Computed values

* GaB₄P₄Sb (I4̄), V_Sb× defect, 40-site supercell: HSE06 (remark: doubtful: the moment doesn't fit the electron count, so bands are partly filled on this k-mesh) computed largest gap near EF 0.531 eV, computed HOMO-LUMO gap 0.000 eV, total spin magnetic moment of the cell 0.750 Bohr magnetons, maximum atom-resolved spin moment 0.064 Bohr magnetons
* CoHfF₆ (Fm3̄m), Fe_Co defect, 1 out of 4: r²SCAN+rVV10 total spin magnetic moment of the cell 13 Bohr magnetons, maximum atom-resolved spin moment 3.849 Bohr magnetons
* Ba2PtPd3Ga4 (C222), Zn substituting for Pd (5-fold site), 1 in 9: r2SCAN near-Fermi-level density of states (DOS, window half-width ≈ 0.4 eV) 0.496 states/eV per atom
* La₂Co₂GeSi (P4mm): HSE06 (remark: doubtful: it relaxed to a cell whose proportions differ from the given one's by over 8%) net magnetic moment μ 0.6 Bohr magnetons per atom
* BaIrRhB₂ (I4̄m2), P_B defect, 1 out of 10: PBEsol ΔE_sub -1.2 eV
* MgLi₂SiSe₃S (Cm): PBEsol Hill-averaged shear modulus GH 15.43 GPa, Young's modulus (Voigt–Reuss–Hill average) 40.98 GPa, highest Γ-point phonon frequency of the simulation cell 486.5 cm-1, energy relative to the composition-weighted average of MgLi₂SiS₄ and MgLi₂SiSe₄ in their I4̄2m forms 2.364 meV/atom, Voigt-Reuss-Hill Poisson ratio ν_VRH 0.328, polycrystalline longitudinal elastic wave velocity vl 4.386 km s⁻¹
* Ti₅Ta₃C₄ (Cm), V_Ta× defect (site 1 of 3), 24-atom cell, chemical potentials of the pure elements: HSE06 (remark: doubtful: it includes the strain energy of another functional's geometry) ΔEf 4.3 eV
* NaBa₄B₃N₆ (Im3̄m), P_N defect, 1 out of 12: MACE-MPA-0 (machine-learned potential) ΔE_sub 1.4 eV
* Hf2Zr3Se10 (P-1), As substituting for Se (site 3 of 5), 1 in 20: MS-B86bl (remark: doubtful: it includes the strain energy of another functional's geometry) ΔE_sub 2.2 eV
* Sc5Te3 (P63/mcm): LDA (VWN) near-Fermi-level density of states (DOS, window half-width ≈ 0.4 eV) 0.910 states/eV per atom
* NbMo₂Se₄Te₂, V_Mo× defect (next to 6 Se) in a sheet, 27-site supercell: r2SCAN work function φ 5.1 eV
* Mg₄IrRhSn₂ (P6̄m2), Co_Rh defect, 1 out of 4: r2SCAN a-axis length 4.523 angstrom, c-axis lattice parameter 8.597 angstrom, average of the 11 shortest interatomic distances from the doping site 2.844 angstrom, change in cell volume per atom -0.677 %
* (100)-oriented Mg₃ZnO₄ surface (Imm2), film thickness 3.5 Å: HISS valence band maximum below the vacuum level 6.6 eV
* tribarium tungstate (C2/m), H_O defect (3-fold site), 1 out of 24: r²SCAN+D3(BJ)-ATM (remark: doubtful: it includes the strain energy of another functional's geometry) ΔE_sub 4.8 eV
* CaPd₂Zn₂ (I4/mmm): PBEsol (remark: without LO-TO splitting) highest Γ-point phonon frequency 239 cm-1
* Y₄Co₄Ga (C2/m), Coᵢ× defect, 27-atom cell, chemical potentials of the pure elements: HSE06 (remark: doubtful: it includes the strain energy of another functional's geometry) ΔEf 2.2 eV
* Pu₂AsP (P4/mmm): r2SCAN volume per atom 25 Å3/atom
* (100)-oriented WSi₂C₃ surface (I4̄m2), film thickness 7.8 Å: r2SCAN mean nearest-neighbour (NN) spacing 1.866 angstrom, extent of the slab's atomic coordinates along the surface normal 6.537 angstrom, minimum interatomic distance 1.771 angstrom
* (112̄0)-oriented LaAg₂Zn surface (R3̄m), film thickness 9.1 Å: r2SCAN mean nearest-neighbour (NN) spacing 2.817 angstrom, extent of the slab's atomic coordinates along the surface normal 6.936 angstrom, minimum interatomic distance 2.709 angstrom
* stannite Cu₂ZnGeTe₄, Co_Cu defect, 1 out of 8: revPBE0 (remark: doubtful: the moment doesn't fit the electron count, so bands are partly filled on this k-mesh) computed largest gap near EF 0.372 eV, computed HOMO-LUMO gap 0.000 eV, total spin magnetic moment of the cell 2.75 Bohr magnetons, maximum atom-resolved spin moment 2.509 Bohr magnetons
* Zr2TaSe6 (C2/m), sheet, 1 layer: HSE06+D3(BJ) computed band gap Eg 0.0 eV
* CaMg4Au2 (P42/mnm), (001) surface, 11.1 Å film: HSE06 work function φ 3.7 eV
* In₈P₅Sb₃ (P1), Te_Sb defect (site 1 of 3), 1 out of 6: r2SCAN a-axis length 4.369 angstrom, length of lattice vector b 7.578 angstrom, c-axis lattice parameter 14.43 angstrom, average of the 4 shortest interatomic distances from the doping site 2.896 angstrom, change in cell volume per atom 1.040 %
* Ga6Al2N7P (P3m1), neutral N vacancy (site 4 of 7), 48-atom cell: r2SCAN mean radial displacement of the defect's first coordination shell (positive outward) -0.092 angstrom, maximum displacement of a host atom from its unrelaxed position 0.134 angstrom
* hexagonal HoH₃O₃: HLE17 maximum atom-resolved spin moment 3.667 Bohr magnetons
* Nb₂Rh₉Zn (P4/mmm): r2SCAN a-axis length 3.853 angstrom, c-axis lattice parameter 11.49 angstrom
* BaCu₂Si (C2/m): PBEsol bulk modulus K 64 GPa
* C14 HfMn₂ (P6₃/mmc): PBEsol near-Fermi-level density of states (DOS, window half-width ≈ 0.4 eV) 1.264 states/eV per atom, spin polarization near EF 10.60 %, maximum atom-resolved spin moment 0.683 Bohr magnetons
* VNiP (P-62m): PBEsol+DMFT maximum long-time d-shell magnetic moment in the paramagnetic phase 0.534 Bohr magnetons, maximum equal-time d-shell moment 1.971 Bohr magnetons
* Zr2WMoS8 (Pm), neutral S vacancy (site 2 of 8), 24-atom cell, from the pure elements: PET-OMat-S (machine-learned potential) (remark: doubtful: it includes the strain energy of another functional's geometry) ΔEf 2.4 eV
* Ta₂WMoO₁₁ (R3m), two-dimensional crystal, 1L: HSE06 (remark: doubtful) orientationally averaged effective hole mass (harmonic average) 1.484 mₑ
* TaSiGe (Fmm2): PBEsol near-Fermi-level density of states (DOS, window half-width ≈ 0.4 eV) 0.278 states/eV per atom, energy relative to the composition-weighted average of TaGe₂ and TaSi₂ in their I4/mmm forms 18.99 meV/atom